With DFT (PBEsol), we obtain for Cd2ZnS3 (Imm2) a cell volume per atom of 22.8 Å³ per atom. With GW (G0W0 from PBE), we obtain for rubidium magnesium fluoride (Pm-3m, no. 221) (cell parameters taken from CsMgF₃) a theoretical electronic band gap of 10.15 eV.